DFT results

Task: estimate the PET-OMAD-S (machine-learned potential) result for tetragonal CsK2InBr4 (space group I4/mmm, #139).
Answer: energy of formation -1.54 eV/atom

Q: What does r2SCAN give for a neutral Zr vacancy in a sheet of ZrTe3 (32-atom cell, Te-rich)?
A: The defect formation energy is 1.49 eV.

Task: estimate the r2SCAN result for a neutral Ni vacancy in MgScNi4 (space group F-43m) (24-atom cell, from the pure elements).
Answer: defect formation energy 1.93 eV

Q: What does HSE06 give for a (110)-oriented tetragonal Ti2Rh surface (space group I4/mmm, #139) (10.7 Å thick film)?
A: The density of states within about 0.2 eV of the Fermi level is 0.640 states/eV per atom.